At the r2SCAN level, cubic Laves phase Mn2Tb shows a Vzz(Mn) of -2.05 ×10²¹ V/m², an EFG asymmetry parameter η at the Mn site of 0.92, an absolute value of eQV_zz/h at the manganese nucleus of 16.4 MHz and a maximum manganese nuclear quadrupole resonance (NQR) frequency of 4.39 MHz.
According to r2SCAN, PdVTa6 (I4/mmm, #139) has a Vzz(V) of -6.73 ×10²¹ V/m², an EFG asymmetry parameter η at the V site of 0.04, an absolute value of eQV_zz/h at the vanadium nucleus of 8.46 MHz, a maximum vanadium nuclear quadrupole resonance (NQR) frequency of 1.81 MHz, a Vzz(Pd) of -1.41 ×10²¹ V/m² and an EFG asymmetry parameter η at the Pd site of 0.03.
According to r2SCAN+rVV10, BaFrAsSe4 (P21/m, #11) has a Vzz(As) of 2.73 ×10²¹ V/m², an EFG asymmetry parameter η at the As site of 0.45, an absolute value of eQV_zz/h at the arsenic nucleus of 20.5 MHz and a maximum arsenic nuclear quadrupole resonance (NQR) frequency of 10.6 MHz.
At the r2SCAN level, Al3Au2La2 (C2/m, #12) shows a Vzz(La) of 9.46 ×10²¹ V/m², an EFG asymmetry parameter η at the La site of 0.89, an absolute value of eQV_zz/h at the lanthanum nucleus of 47.1 MHz and a maximum lanthanum nuclear quadrupole resonance (NQR) frequency of 9.24 MHz.
According to r2SCAN+rVV10, C12H12N2O2S2 (P21/c, #14) has a Vzz(O) of 25.5 ×10²¹ V/m², an EFG asymmetry parameter η at the O site of 0.43, an absolute value of eQV_zz/h at the oxygen nucleus of 15.8 MHz, a maximum oxygen nuclear quadrupole resonance (NQR) frequency of 4.58 MHz, a Vzz(N) of 3.66 ×10²¹ V/m² and an EFG asymmetry parameter η at the N site of 0.60.
According to r2SCAN, WAmSrNaO6 (Cm, #8) has a Vzz(Na) of -0.80 ×10²¹ V/m², an EFG asymmetry parameter η at the Na site of 0.54, an absolute value of eQV_zz/h at the sodium nucleus of 2.00 MHz, a maximum sodium nuclear quadrupole resonance (NQR) frequency of 1.05 MHz, a Vzz(Sr) of -7.58 ×10²¹ V/m² and an EFG asymmetry parameter η at the Sr site of 0.72.
At the r2SCAN level, ordered BaAu2Sn1.5Ge0.5 (P-4m2, #115) shows a Vzz(Ba) of 2.06 ×10²¹ V/m², an EFG asymmetry parameter η at the Ba site of 0.32, an absolute value of eQV_zz/h at the barium nucleus of 11.7 MHz, a maximum barium nuclear quadrupole resonance (NQR) frequency of 5.97 MHz, a Vzz(Ge) of -8.20 ×10²¹ V/m² and an EFG asymmetry parameter η at the Ge site of 0.00.
According to r2SCAN+rVV10, ZnRa2Sb2 (Ibam, #72) has a Vzz(Sb) of -14.2 ×10²¹ V/m², an EFG asymmetry parameter η at the Sb site of 0.09, an absolute value of eQV_zz/h at the antimony nucleus of 186 MHz and a maximum antimony nuclear quadrupole resonance (NQR) frequency of 55.8 MHz.